Formula & Space group & Case & Theory & Remark & Result \\
\hline
Mo2CrN & P6_3/mmc & - & r²SCAN+rVV10 & - & near-Fermi-level density of states (DOS, window half-width ≈ 0.2 eV) 0.587 states/eV per atom; spin polarization P close to the Fermi level 50.10 %; largest atomic spin magnetic moment 3.067 μB \\
CsCl-type cobalt monosilicide & - & +1.6% uniaxial strain along [001] & N12 & - & near-Fermi-level density of states (DOS, window half-width ≈ 0.2 eV) 0.871 states/eV per atom; mean magnitude of the group velocity on the Fermi surface 2.724 10⁵ m/s; spin polarization P close to the Fermi level -48.70 %; largest atomic spin magnetic moment 0.454 μB; strain energy -1.423 meV per atom; longitudinal stress in uniaxial tension (+) or compression (−) -1.129 GPa \\
CaPt2Au4 & I4/mmm & +1.2% uniaxial strain along [110] & DFT (PBEsol) & - & near-Fermi-level density of states (DOS, window half-width ≈ 0.2 eV) 0.408 states/eV per atom; strain energy 1.453 meV per atom; longitudinal stress in uniaxial tension (+) or compression (−) 2.002 GPa \\
La4Au3Ge & Pmm2 & - & DFT (PBEsol) & - & near-Fermi-level density of states (DOS, window half-width ≈ 0.2 eV) 0.891 states/eV per atom; arithmetic mean of the Voigt and Reuss shear moduli 18.71 GPa; aggregate Young's modulus Y (VRH) 51.60 GPa; ν_VRH 0.379; v_L (polycrystal) 3.174 km s⁻¹; speed of sound (shear waves, polycrystal) 1.403 km s⁻¹ \\
ScMg5 & Cm & at 1 GPa & HSE06 hybrid DFT & - & near-Fermi-level density of states (DOS, window half-width ≈ 0.2 eV) 0.499 states/eV per atom \\
TiNi3SiGe & P-6m2 & - & DFT-LDA & - & near-Fermi-level density of states (DOS, window half-width ≈ 0.2 eV) 0.690 states/eV per atom \\
Hf2Si3Ge & Amm2 & - & BEEF-vdW & - & near-Fermi-level density of states (DOS, window half-width ≈ 0.2 eV) 0.266 states/eV per atom \\
Zr2TiSe3Te3 & P3m1 & at 3 GPa & r²SCAN+D3(BJ) & - & near-Fermi-level density of states (DOS, window half-width ≈ 0.2 eV) 0.266 states/eV per atom \\
PtNiCu2Al6 & P3m1 & - & r2SCAN meta-GGA & - & near-Fermi-level density of states (DOS, window half-width ≈ 0.2 eV) 0.175 states/eV per atom \\
Li2CaAsP & I4mm & on the lattice of Li2BaAsP & SCAN+rVV10 & - & near-Fermi-level density of states (DOS, window half-width ≈ 0.2 eV) 0.074 states/eV per atom \\
ReFe2Al & F-43m & on the lattice of MnFe2Al & DFT-LDA & doubtful: the run may have ended in a false, metastable or unconverged electronic or spin state & near-Fermi-level density of states (DOS, window half-width ≈ 0.2 eV) 0.785 states/eV per atom; largest atomic spin magnetic moment 1.490 μB \\
TiPt2SSe5 & P3m1 & - & DFT-LDA & - & near-Fermi-level density of states (DOS, window half-width ≈ 0.2 eV) 0.214 states/eV per atom \\